{"formula": "monoclinic gallium oxide", "case": "Ag at the Ga position, charge -1, spin 1/2, on the Ga site with 6 O at a mean 2.00 Å, about C1 symmetry, nucleus: Ga with 6 O at 1.90 to 2.09 Å, 3.08 Å from the atom with the most spin", "xc": "DD-PBE0 on HSE06 geometries", "⁶⁹Ga nuclear quadrupole coupling eQV_zz/h [MHz]": 8.09, "Voronoi spin population of the atom [electrons]": -0.001}